{"compound": "D8m pentavanadium trisilicide", "system": "r²SCAN geometry", "method": "HSE", "ρ₀λ product along a (constant mean free path approximation) [×10⁻¹⁶ Ω m²]": 35.5, "ρ₀λ product along c (constant mean free path approximation) [×10⁻¹⁶ Ω m²]": 29.3, "product of bulk resistivity and electron mean free path ρ_0λ (constant λ, conductivity averaged over directions) [×10⁻¹⁶ Ω m²]": 33.1}
{"compound": "orthorhombic NaAuGe", "space_group": "Imm2, No. 44", "system": "r2SCAN-optimized geometry with lattice parameters a < b < c", "method": "r²SCAN+SOC", "ρ₀λ product along a (constant mean free path approximation) [×10⁻¹⁶ Ω m²]": 12.6, "resistivity–mean free path product for transport along b, constant-λ approximation [×10⁻¹⁶ Ω m²]": 39.3, "ρ₀λ product along c (constant mean free path approximation) [×10⁻¹⁶ Ω m²]": 19.1, "product of bulk resistivity and electron mean free path ρ_0λ (constant λ, conductivity averaged over directions) [×10⁻¹⁶ Ω m²]": 19.1}
{"compound": "La3ZrSb5", "space_group": "P63/mcm", "system": "r2SCAN structure", "method": "HSE", "remark": "without dispersion, so weakly bound layers or chains may lie too far apart", "ρ₀λ product along a (constant mean free path approximation) [×10⁻¹⁶ Ω m²]": 57.8, "ρ₀λ product along c (constant mean free path approximation) [×10⁻¹⁶ Ω m²]": 19.3, "product of bulk resistivity and electron mean free path ρ_0λ (constant λ, conductivity averaged over directions) [×10⁻¹⁶ Ω m²]": 34.7}
{"compound": "TaIrSi", "space_group": "Pnma", "system": "r2SCAN structure, axes b < a < c", "method": "GGA-PBEsol", "ρ₀λ product along a (constant mean free path approximation) [×10⁻¹⁶ Ω m²]": 50.1, "resistivity–mean free path product for transport along b, constant-λ approximation [×10⁻¹⁶ Ω m²]": 33.7, "ρ₀λ product along c (constant mean free path approximation) [×10⁻¹⁶ Ω m²]": 57.3, "product of bulk resistivity and electron mean free path ρ_0λ (constant λ, conductivity averaged over directions) [×10⁻¹⁶ Ω m²]": 44.8}
{"compound": "orthorhombic sodium thallide (NaTl)", "space_group": "Cmcm, No. 63", "system": "structure relaxed with r2SCAN, axes chosen so that a > b > c", "method": "r²SCAN+SOC", "ρ₀λ product along a (constant mean free path approximation) [×10⁻¹⁶ Ω m²]": 48.4, "resistivity–mean free path product for transport along b, constant-λ approximation [×10⁻¹⁶ Ω m²]": 21.1, "ρ₀λ product along c (constant mean free path approximation) [×10⁻¹⁶ Ω m²]": 21.3, "product of bulk resistivity and electron mean free path ρ_0λ (constant λ, conductivity averaged over directions) [×10⁻¹⁶ Ω m²]": 26.1}
{"compound": "PdGa5", "space_group": "I4/mcm", "system": "r2SCAN structure", "method": "GGA-PBEsol", "ρ₀λ product along a (constant mean free path approximation) [×10⁻¹⁶ Ω m²]": 26.0, "ρ₀λ product along c (constant mean free path approximation) [×10⁻¹⁶ Ω m²]": 10.4, "product of bulk resistivity and electron mean free path ρ_0λ (constant λ, conductivity averaged over directions) [×10⁻¹⁶ Ω m²]": 17.3}
{"compound": "rhombohedral Rh3Se8", "space_group": "R-3, No. 148", "system": "r²SCAN geometry", "method": "LAK", "ρ₀λ product along a (constant mean free path approximation) [×10⁻¹⁶ Ω m²]": 27.1, "ρ₀λ product along c (constant mean free path approximation) [×10⁻¹⁶ Ω m²]": 162, "product of bulk resistivity and electron mean free path ρ_0λ (constant λ, conductivity averaged over directions) [×10⁻¹⁶ Ω m²]": 37.5}
{"compound": "orthorhombic Sc5Pd4Si6", "space_group": "Immm, No. 71", "system": "r2SCAN-optimized geometry with lattice parameters a < b < c", "method": "LAK", "ρ₀λ product along a (constant mean free path approximation) [×10⁻¹⁶ Ω m²]": 23.0, "resistivity–mean free path product for transport along b, constant-λ approximation [×10⁻¹⁶ Ω m²]": 42.6, "ρ₀λ product along c (constant mean free path approximation) [×10⁻¹⁶ Ω m²]": 62.9, "product of bulk resistivity and electron mean free path ρ_0λ (constant λ, conductivity averaged over directions) [×10⁻¹⁶ Ω m²]": 36.2}
{"compound": "cubic mercury (Hg)", "space_group": "Im-3m, No. 229", "system": "r²SCAN geometry", "method": "LAK", "remark": "the lattice has imaginary phonons at 295 K in one or more functionals", "resistivity–mean free path product, constant-λ approximation [×10⁻¹⁶ Ω m²]": 28.0}
{"compound": "hexagonal LaRh6Ge4", "space_group": "P-6m2, No. 187", "system": "r²SCAN geometry", "method": "LAK", "ρ₀λ product along a (constant mean free path approximation) [×10⁻¹⁶ Ω m²]": 25.7, "ρ₀λ product along c (constant mean free path approximation) [×10⁻¹⁶ Ω m²]": 17.8, "product of bulk resistivity and electron mean free path ρ_0λ (constant λ, conductivity averaged over directions) [×10⁻¹⁶ Ω m²]": 22.4}
{"compound": "Hf2Zn", "space_group": "I4/mmm", "system": "r2SCAN structure", "method": "r²SCAN+SOC", "ρ₀λ product along a (constant mean free path approximation) [×10⁻¹⁶ Ω m²]": 10.6, "ρ₀λ product along c (constant mean free path approximation) [×10⁻¹⁶ Ω m²]": 22.9, "product of bulk resistivity and electron mean free path ρ_0λ (constant λ, conductivity averaged over directions) [×10⁻¹⁶ Ω m²]": 12.9}
{"compound": "orthorhombic SrNi2P4", "space_group": "Fddd, No. 70", "system": "r2SCAN-optimized geometry with lattice parameters a < b < c", "method": "LAK", "ρ₀λ product along a (constant mean free path approximation) [×10⁻¹⁶ Ω m²]": 28.4, "resistivity–mean free path product for transport along b, constant-λ approximation [×10⁻¹⁶ Ω m²]": 18.4, "ρ₀λ product along c (constant mean free path approximation) [×10⁻¹⁶ Ω m²]": 35.3, "product of bulk resistivity and electron mean free path ρ_0λ (constant λ, conductivity averaged over directions) [×10⁻¹⁶ Ω m²]": 25.4}
{"compound": "face-centered cubic lead", "method": "TASK", "remark": "not checked against measurements; the lattice has imaginary phonons at 295 K in one or more functionals", "resistivity–mean free path product, constant-λ approximation [×10⁻¹⁶ Ω m²]": 8.29}
{"compound": "γ2-CoZn13", "system": "structure relaxed with r2SCAN, axes chosen so that a > b > c", "method": "LAK", "product of bulk resistivity and electron mean free path ρ_0λ (constant λ, conductivity averaged over directions) [×10⁻¹⁶ Ω m²]": 19.1}
{"compound": "tetragonal HfAu", "space_group": "P4/nmm, No. 129", "system": "r²SCAN geometry", "method": "GGA-PBEsol", "ρ₀λ product along a (constant mean free path approximation) [×10⁻¹⁶ Ω m²]": 12.3, "ρ₀λ product along c (constant mean free path approximation) [×10⁻¹⁶ Ω m²]": 20.5, "product of bulk resistivity and electron mean free path ρ_0λ (constant λ, conductivity averaged over directions) [×10⁻¹⁶ Ω m²]": 14.2}
{"compound": "orthorhombic Ca2Ni3Ge2", "space_group": "Pmma, No. 51", "system": "relaxed using the r2SCAN functional, b the shortest axis and a the longest", "method": "r²SCAN", "ρ₀λ product along a (constant mean free path approximation) [×10⁻¹⁶ Ω m²]": 17.7, "resistivity–mean free path product for transport along b, constant-λ approximation [×10⁻¹⁶ Ω m²]": 12.4, "ρ₀λ product along c (constant mean free path approximation) [×10⁻¹⁶ Ω m²]": 74.7, "product of bulk resistivity and electron mean free path ρ_0λ (constant λ, conductivity averaged over directions) [×10⁻¹⁶ Ω m²]": 19.9}
{"compound": "tetragonal RbIn4", "space_group": "I4/mmm, No. 139", "system": "r²SCAN geometry", "method": "r²SCAN+SOC", "ρ₀λ product along a (constant mean free path approximation) [×10⁻¹⁶ Ω m²]": 17.8, "ρ₀λ product along c (constant mean free path approximation) [×10⁻¹⁶ Ω m²]": 58.0, "product of bulk resistivity and electron mean free path ρ_0λ (constant λ, conductivity averaged over directions) [×10⁻¹⁶ Ω m²]": 23.2}
{"compound": "trigonal Ni2In3", "space_group": "P-3m1, No. 164", "method": "r²SCAN+SOC", "remark": "not checked against measurements", "ρ₀λ product along a (constant mean free path approximation) [×10⁻¹⁶ Ω m²]": 12.9, "ρ₀λ product along c (constant mean free path approximation) [×10⁻¹⁶ Ω m²]": 20.0, "(ρ₀λ)_avg, average over transport directions, constant mean free path [×10⁻¹⁶ Ω m²]": 14.6}
{"compound": "hexagonal PbTa3S6", "space_group": "P6_3/mcm, No. 193", "system": "r²SCAN geometry", "method": "r²SCAN", "ρ₀λ product along a (constant mean free path approximation) [×10⁻¹⁶ Ω m²]": 26.4, "ρ₀λ product along c (constant mean free path approximation) [×10⁻¹⁶ Ω m²]": 434, "product of bulk resistivity and electron mean free path ρ_0λ (constant λ, conductivity averaged over directions) [×10⁻¹⁶ Ω m²]": 38.5}
{"compound": "RhPb", "space_group": "P6/mmm", "method": "LAK", "remark": "not checked against measurements; the lattice has imaginary phonons at 295 K in one or more functionals", "ρ₀λ product along a (constant mean free path approximation) [×10⁻¹⁶ Ω m²]": 47.7, "ρ₀λ product along c (constant mean free path approximation) [×10⁻¹⁶ Ω m²]": 6.57, "(ρ₀λ)_avg, average over transport directions, constant mean free path [×10⁻¹⁶ Ω m²]": 15.5}
{"compound": "ScOs2", "space_group": "P63/mmc", "method": "TASK", "remark": "not checked against measurements", "ρ₀λ product along a (constant mean free path approximation) [×10⁻¹⁶ Ω m²]": 17.9, "ρ₀λ product along c (constant mean free path approximation) [×10⁻¹⁶ Ω m²]": 6.08, "(ρ₀λ)_avg, average over transport directions, constant mean free path [×10⁻¹⁶ Ω m²]": 10.9}
{"compound": "hexagonal La5RuPb3", "space_group": "P6_3/mcm, No. 193", "system": "r²SCAN geometry", "method": "HSE", "ρ₀λ product along a (constant mean free path approximation) [×10⁻¹⁶ Ω m²]": 69.8, "ρ₀λ product along c (constant mean free path approximation) [×10⁻¹⁶ Ω m²]": 19.4, "product of bulk resistivity and electron mean free path ρ_0λ (constant λ, conductivity averaged over directions) [×10⁻¹⁶ Ω m²]": 37.4}
{"compound": "hexagonal Hf6NiSb2", "space_group": "P-62m, No. 189", "system": "r²SCAN geometry", "method": "HSE", "ρ₀λ product along a (constant mean free path approximation) [×10⁻¹⁶ Ω m²]": 115, "ρ₀λ product along c (constant mean free path approximation) [×10⁻¹⁶ Ω m²]": 6.88, "product of bulk resistivity and electron mean free path ρ_0λ (constant λ, conductivity averaged over directions) [×10⁻¹⁶ Ω m²]": 18.4}
{"compound": "Cs2Cu5Se4", "space_group": "Cmcm", "system": "r2SCAN structure, axes a < c < b", "method": "r²SCAN", "ρ₀λ product along a (constant mean free path approximation) [×10⁻¹⁶ Ω m²]": 19.4, "resistivity–mean free path product for transport along b, constant-λ approximation [×10⁻¹⁶ Ω m²]": 620, "ρ₀λ product along c (constant mean free path approximation) [×10⁻¹⁶ Ω m²]": 154, "product of bulk resistivity and electron mean free path ρ_0λ (constant λ, conductivity averaged over directions) [×10⁻¹⁶ Ω m²]": 50.2}